According to HSE06 (partly with r²SCAN force constants) + T-matrix and Boltzmann transport, the point defect W_Si in 4H-silicon carbide (4H polytype, quasi-cubic (k) Si site, charge +2, no free-carrier scattering, 1e20 defects/cm³, averaged over directions) (remark: the same calculation in r2SCAN missed its lab check on dopants that give free carriers; from a small supercell, whose images affect the defect strongly) has a κ_lat at 300 K with the defects modeled as pure mass disorder of 147 W m⁻¹ K⁻¹.